Computed values

## alpha-cristobalite SiO₂ (101) surface carrying 4.9 × 10¹⁴ single silanols/cm², band of the O-H stretch of weakly hydrogen-bonded OH bonded to Si (the higher in wavenumber of 2 such; 2 modes per cell) at the reacting site before the step Ru(chd)(CO)3 → Ru(chd)(CO)2* + CO (chd = 1,3-cyclohexadiene), in-plane cell area of 1.6 nm²
rev-vdW-DF2 results
d_avg of the bonds involved in the stretching mode: 0.976 Å